orthorhombic barium disilicide, (100) in-plane biaxial strain of +3.6%, no out-of-plane cell relaxation by GW (G0W0 from r2SCAN) => theoretical VBM–CBM gap 1.57 eV [observed: unstrained BaSi2 (orthorhombic BaSi2 type, Pnma): band gap = 1.3 eV (300 K, indirect)]